Computed values

NbMgB4 [Immm, orthorhombic] was studied in r²SCAN, where its resistivity at 300 K of a square wire 8 nm wide in r2SCAN equals 16.2 μΩ cm.

Within r²SCAN, SnPbPd2Rb2 [Pm, monoclinic] is found to have a resistivity at 300 K of a square wire 8 nm wide in r2SCAN of 68.0 μΩ cm.

Sc5N4S [R-3m, rhombohedral] was studied in r²SCAN, where its resistivity at 300 K of a square wire 8 nm wide in r2SCAN equals 42.0 μΩ cm and its product of density and phonon-limited resistivity at 300 K equals 113.0 μΩ cm g/cm³.

Within r²SCAN, OsMgSc2 [P4/mmm, tetragonal] is found to have a resistivity at 300 K of a square wire 8 nm wide in r2SCAN of 14.3 μΩ cm.